* MoSi2-type Cr2Al: rVV10 (remark: doubtful: it includes the strain energy of another functional's geometry) formation energy per atom -0.12 eV atom⁻¹; vs expt.: formation enthalpy = -32.7 kJ/mol (C11)
* ScPb2TaO6 (space group Amm2): AM05 (remark: doubtful: it includes the strain energy of another functional's geometry) formation energy per atom -2.32 eV atom⁻¹
* Zn6S4SeTe (space group P3m1): DFT (PBE) formation energy per atom -0.74 eV atom⁻¹
* Au4InSn (space group R3): PET-OMAD-S (machine-learned potential) formation energy per atom -0.09 eV atom⁻¹